We ran r2SCAN linear response, Monte Carlo on CuMn2 (No. 139) (transition: Néel) and found that its linear-response Néel temperature TN is 1438 K.
When CuO3Tc (No. 9) is calculated with r2SCAN linear response, Monte Carlo, the linear-response Néel temperature TN is 383 K.
When CuHK2Mn2S4 (No. 39) (transition: Néel) is calculated with r2SCAN linear response, Monte Carlo, the linear-response Néel temperature TN is 291 K.
When Ca4Nd4Cu3Al2O16 (Cmcm) is calculated with r2SCAN linear response, Monte Carlo, the linear-response Néel temperature TN is 296 K.